DFT results

Ba2ZnCd in P4/mmm
functional: mBEEF
E_form: -0.27 eV/atom

ZrTiN2 in R-3m
functional: RPA@r2SCAN
E_form: -1.76 eV/atom

Ti4C2SbAs in P-6m2
functional: LAK
remark: doubtful: it includes the strain energy of another functional's geometry
E_form: -0.78 eV/atom

Al3P2Sb in P-4m2
functional: HSE06
E_form: -0.53 eV/atom

Ti2V2CN3 in Cmmm
functional: PET-OMat-S (machine-learned potential)
E_form: -1.25 eV/atom

CaPtGa6 in P4/mmm
functional: r2SCAN
E_form: -0.52 eV/atom

CuGeAsTe in R3m
functional: HSE06
E_form: -0.08 eV/atom

BaMnNiSbAs in C222_1
functional: SevenNet-l3i5 (machine-learned potential)
E_form: -0.54 eV/atom

Ba3GeO5 in P-43m
functional: r2SCAN
E_form: -2.67 eV/atom

PdIn2 in Fm-3m
functional: rSCAN
E_form: -0.48 eV/atom

Hf4ZnGaC2 in P-6m2
functional: PBEsol
E_form: -0.69 eV/atom

Mg4TeS3 in P-43m
functional: r2SCAN
E_form: -1.46 eV/atom